Computed values

r2SCAN predicts that O interstitial transport along the (011) twin in C54-structured TiSi2 (conventional cell with a the shortest and c the longest edge) (remark: not checked against measurements) has a segregation energy relative to the same defect in bulk TiSi2 (negative = favourable) of -0.79 eV.